Calculated properties

Ba6HfTiO10 (space group No. 121); SevenNet-0 (machine-learned potential); formation energy: -2.93 eV/atom
Si3As3N (space group No. 176), (0001) slab, 7.7 Å thin film; PBEsol; electron affinity: 4.20 eV
YSc2N3 (space group No. 71), substitutional C impurity at the N site (site 2 of 2), dopant: C, 6.67%; vdW-DF2 (remark: doubtful: the moment doesn't fit the electron count, so bands are partly filled on this k-mesh); calculated gap between filled and empty levels: 0.000 eV
WMoO2S2 (space group No. 187), neutral Mo-site vacancy, periodic cell with 24 atoms; optB86b-vdW (remark: doubtful: the average over energy may be far from the value at the Fermi level itself, and can even change the other way); density of states within about 0.4 eV of the Fermi level: 0.141 states/eV per atom